r2SCAN meta-GGA predicts that the (0001) face of Nb8InSb (niobium indium antimonide) (R-3m, No. 166) has a surface energy of 1.71 J/m2. r2SCAN meta-GGA gives the (110) surface of CoNi (Pm-3m) (remark: perhaps lowered by a distortion) a surface energy of 2.15 J/m2. r2SCAN meta-GGA gives spinel magnesium thioaluminate (100) a surface energy of 0.50 J/m2. r2SCAN meta-GGA predicts that Ca2OCl2 (231) (Ibam, No. 72) has a surface energy of 0.51 J/m2. r2SCAN meta-GGA predicts that the (113) face of pseudowollastonite (calcium metasilicate) (C2/c, No. 15) (remark: may be polar) has a surface energy of 1.01 J/m2. r2SCAN meta-GGA predicts that the (20-21) face of Ta2MoC3 (tantalum molybdenum carbide) (P63/mmc, No. 194) has a surface energy of 2.50 J/m2. r2SCAN+D4 gives LaAsS (100) (Pnma, No. 62) a surface energy of 0.64 J/m2. r2SCAN meta-GGA gives the (116) face of Mg3Hf2TiPt6 intermetallic (I4/mmm, No. 139) a surface energy of 1.41 J/m2. r2SCAN+rVV10 gives the (01-12) surface of K2Al4GeSiAs2 (P3m1) a surface energy of 0.57 J/m2. r2SCAN meta-GGA gives the (010) surface of HfTiO (Cmmm) a surface energy of 2.01 J/m2. r2SCAN meta-GGA predicts that the (310) face of Sr3SnO4 (strontium tin oxide) (I-43m, No. 217) has a surface energy of 0.67 J/m2. r2SCAN meta-GGA gives Cs16NaLi7Ta8O32 (012) (P1, No. 1) (remark: perhaps lowered by a distortion) a surface energy of 0.22 J/m2.